First-principles data

* interstitial O at the coincidence interface of Pnma NiSi(010) with two sheets of graphene, one solute atom per 1.13 nm², matched at 4:21 surface cells, rotated by 12.6°, graphene strained by 2.4% and 1%: r2SCAN+rVV10 (remark: not checked against measurements; an idealized interface, with no sites tried inside the graphene) free-surface segregation energy from its most stable form, which pushes one Ni off its site into an interstice, in bulk NiSi (negative if bound) (solute on the graphene fracture surface) 1.02 eV